Simulation summary

1. amorphous Al2O3 with 7.2 OH per 100 Å² of surface, reaction OH* + Hthd → thd* + H2O (Hthd = 2,2,6,6-tetramethyl-3,5-heptanedione (enol)), 2.22 nm² surface unit cell, gas-phase pressure of 10 Pa: transition-state theory on HSE06-D3(BJ)//r²SCAN+rVV10 (remark: not checked against measurements; one patch of a glass that a learned potential made; the slab has a lower form) Arrhenius activation energy of the gaseous product's desorption step, 250 °C 0.51 eV, log10 k_des (k_des in s⁻¹) for the gaseous product at 250 °C 11.8
2. α-cristobalite SiO2(101) with 4.9 single silanols per nm², reaction O-H* + Ru(EtCp)2 → O-Ru(EtCp)* + EtCpH (Ru(EtCp)2 = bis(ethylcyclopentadienyl)ruthenium) at a full inhibitor layer of (dimethylamino)trimethylsilane (bound by SiMe3(NMe2) + H* → SiC3H9* + C2H7N; 2.5 per nm²), less one molecule per cell,, 1.63 nm² cell, gas at 10 Pa: transition-state theory on r²SCAN+rVV10 (remark: not checked against measurements; the separated products may be too high; with estimated vibrations) Arrhenius activation energy of the gaseous product's desorption step, 250 °C 1.16 eV, log10(ν_des / s⁻¹) of the gaseous product at 250 °C 17.7, log10 k_des (k_des in s⁻¹) for the gaseous product at 250 °C 6.6